DFT results

HfScInAl (I4/mmm) by vdW-DF3-opt2 → DOS near E_F (about ±0.2 eV) 0.950 states/eV per atom
HfTi2IrAu2Al3 (Amm2) by HSE → calculated electronic band gap 0.00 eV